Simulation summary

Ba$_{2}$VN$_{3}$ (barium vanadium nitride) (Cmce, #64) | r2SCAN+rVV10 | density: 5.59 g/cm³ | energy above competing phases: -184 meV/atom | cohesive energy: 5.32 eV/atom
TlIn$_{5}$S$_{8}$ (thallium indium sulfide) (Cm, #8) | DFT (r2SCAN) | density: 5.10 g/cm³ | energy above competing phases: 6 meV/atom | cohesive energy: 3.44 eV/atom
Sr$_{2}$MgGe$_{2}$ (strontium magnesium germanide) (P4/mbm, #127) | DFT (r2SCAN) | density: 4.15 g/cm³ | energy above competing phases: 128 meV/atom | cohesive energy: 3.16 eV/atom | states at Fermi level: 0.49 per eV per atom
Cu$_{2}$ZnBr$_{4}$ (copper zinc bromide) (P-42m, #111) | DFT (r2SCAN) | density: 4.82 g/cm³ | energy above competing phases: -2 meV/atom | cohesive energy: 2.72 eV/atom